rhombohedral Ca₂AuO₂Cl (space group R-3m, no. 166), biaxial ε∥ = -1%, (0001) plane; rSCAN; effective mass of electrons: 0.58 m0